With HSE06 on r2SCAN geometries, we obtain for an In atom (neighbours O at 2.06, 2.07, 2.07, 2.09 and 2.43 Å; nearest metal Ga at 2.94 Å; 2.76 Å from the defect) at interstitial H (charge +1; as a hydroxyl; nearest metals In at 2.5 Å, In at 2.6 Å, In at 2.8 Å, In at 2.9 Å and Ga at 3.1 Å) in amorphous indium gallium zinc oxide with an atomic ratio of In:Ga:Zn = 2:3:1 (remark: such values missed their lab check, which had only other elements; a learned potential made the glass) a quadrupole coupling C_Q of ¹¹⁵In of 524 MHz and a field-gradient asymmetry η of 0.38.

With LAK on r2SCAN geometries, we obtain for an In atom (bonded to 5 O; to 6 O without the defect; 2.45 Å from the defect) at an O vacancy (charge 0; the missing O was bonded to 1 In, 1 Ga and 1 Zn; nearest metals Ga at 1.7 Å, Zn at 1.9 Å, In at 2.4 Å, Zn at 3.0 Å and Zn at 3.5 Å) in amorphous indium gallium zinc oxide with an atomic ratio of In:Ga:Zn = 4:2:3 (remark: such values missed their lab check, which had only other elements; a learned potential made the glass) a quadrupole coupling C_Q of ¹¹⁵In of -157 MHz.

With r2SCAN meta-GGA, we obtain for an In atom (with a share of the trapped electrons; neighbours O at 2.08, 2.17, 2.29 and 2.38 Å; nearest metal Ga at 2.71 Å; 4.93 Å from the defect) at interstitial H (charge -1; as a hydroxyl; nearest metals Ga at 2.4 Å, Ga at 2.5 Å, In at 3.1 Å, Ga at 3.3 Å and Ga at 3.3 Å) in amorphous indium gallium zinc oxide with an atomic ratio of In:Ga:Zn = 1:2:1 (remark: such values missed their lab check, which had only other elements; a learned potential made the glass; metals trap two of the electrons, and in HSE06 such forms are almost never as stable as charge +1; includes a lasting rearrangement of the glass) a quadrupole coupling C_Q of ¹¹⁵In of -276 MHz and a field-gradient asymmetry η of 0.62.

With HSE06 on r2SCAN geometries, we obtain for an In atom (bonded to 4 O; 2.88 Å from the defect) at an O vacancy holding two H (charge +2; as one H on metal and a hydroxyl; the missing O was bonded to 3 Ga; nearest metals Ga at 1.5 Å, Zn at 2.9 Å, Ga at 3.0 Å, Ga at 3.0 Å and Ga at 3.0 Å) in amorphous In-Ga-Zn oxide (In:Ga:Zn = 1:4:1) (remark: such values missed their lab check, which had only other elements; a learned potential made the glass; includes a lasting rearrangement of the glass) a quadrupole coupling C_Q of ¹¹⁵In of 235 MHz.